Calculations on ordered Cd0.5Zn0.5Te in No. 186 with AM05 yield a theoretical band-gap energy of 0.9 eV.
With r²SCAN, we obtain for CaB6 in Pm-3m (on the lattice of YB6) a Hill shear modulus of 96.75 GPa, an E_VRH of 245.0 GPa, an elastic constant C11 of 491.8 GPa, an elastic constant C12 of 16.08 GPa and an elastic constant C44 of 47.49 GPa. Experiment gives unstrained CaB6 (Pm-3m) a Young's modulus of 451.11 GPa (293 K).
With PET-MAD-S 1.6 (machine-learned potential), we obtain for Ga3PAsSb in No. 156 a formation enthalpy of -0.3 eV atom⁻¹.
Calculations on In2AlP3 (indium aluminum phosphide) in No. 156 with GGA-PBE yield a crystal density of 3.953 g/cc, an average nearest-neighbour interatomic distance of 2.474 Å, an a of 4.104 Å, a c-axis length of 20.13 Å and a mean distance d_avg of the 4 nearest atoms from the P site of 2.516 Å.